Crystal	Symmetry	Theory	C11 [GPa]	C12 [GPa]	C13 [GPa]	C33 [GPa]	C44 [GPa]
Sc2CuSiN4	P-6m2	PET-OMAD-S (machine-learned potential)	167.4	222.5	145.3	226.1	55.99